DFT results

r2SCAN+rVV10 gives Fe2PSc (Fm-3m) a density of 6.78 g/cm³, an energy above competing phases of 609 meV/atom and a cohesive energy of 4.65 eV/atom.
r2SCAN gives Ba2BeSi3 (P-6m2) a density of 4.12 g/cm³, an energy above competing phases of 92 meV/atom, a cohesive energy of 3.97 eV/atom and a states at Fermi level of 0.40 per eV per atom.
r2SCAN predicts that I2NaRb (R-3m) has a density of 3.62 g/cm³, an energy above competing phases of 21 meV/atom and a cohesive energy of 2.67 eV/atom.
r2SCAN+rVV10 gives BrFSn (P4/nmm) a density of 5.66 g/cm³, an energy above competing phases of 37 meV/atom and a cohesive energy of 3.56 eV/atom.
r2SCAN gives KAg2PS4 (I-42m) a density of 3.79 g/cm³, an energy above competing phases of -19 meV/atom and a cohesive energy of 3.32 eV/atom.
r2SCAN predicts that Sr2CrWO6 (Fm-3m) has a density of 7.02 g/cm³, a cohesive energy of 6.03 eV/atom and a states at Fermi level of 0.16 per eV per atom.
r2SCAN+rVV10 predicts that F2O3Si2 (P213) has a density of 2.73 g/cm³ and a cohesive energy of 6.04 eV/atom.
r2SCAN gives NNbO (I41md) a density of 5.17 g/cm³, an energy above competing phases of 87 meV/atom and a cohesive energy of 6.59 eV/atom.
r2SCAN gives CsAlSi (P4/nmm) a density of 3.57 g/cm³, an energy above competing phases of -5 meV/atom, a cohesive energy of 3.10 eV/atom and a states at Fermi level of 0.17 per eV per atom.
r2SCAN predicts that B2NbV (Amm2) has a density of 6.69 g/cm³, an energy above competing phases of 51 meV/atom, a cohesive energy of 6.70 eV/atom and a states at Fermi level of 0.27 per eV per atom.
r2SCAN+rVV10 gives BiCsO2 (C2/c) a density of 6.63 g/cm³, an energy above competing phases of -12 meV/atom and a cohesive energy of 3.76 eV/atom.
r2SCAN gives NaNi2P2Y (P63/mmc) a density of 4.64 g/cm³, an energy above competing phases of 89 meV/atom, a cohesive energy of 4.43 eV/atom and a states at Fermi level of 0.53 per eV per atom.
r2SCAN predicts that CdNaO4V (Cmcm) has a density of 4.44 g/cm³, an energy above competing phases of -36 meV/atom and a cohesive energy of 4.80 eV/atom.
r2SCAN+rVV10 gives O8PbSe2Tl2 (R-3m) a density of 7.21 g/cm³, an energy above competing phases of -16 meV/atom and a cohesive energy of 3.79 eV/atom.
PBEsol predicts that Ga2Zr (Imma) has a density of 7.48 g/cm³ and a states at Fermi level of 0.17 per eV per atom.
r2SCAN gives Cu3P4Sr2Ta (P42/mcm) a density of 5.75 g/cm³, an energy above competing phases of 23 meV/atom, a cohesive energy of 4.48 eV/atom and a states at Fermi level of 0.09 per eV per atom.